## bare Co(0001), ordered monolayer of the carboxylic acid C12H25NO2 (R-COOH → RCOO* + ½ H2, R = 11-aminoundecyl), 3.81 molecules per nm², 1 per cell
optB88-vdW on rev-vdW-DF2 geometries results
remark: not checked against measurements; uncertain by about 0.2 μB
coating-induced spin moment change of the ferromagnetic slab: -0.1 μB per molecule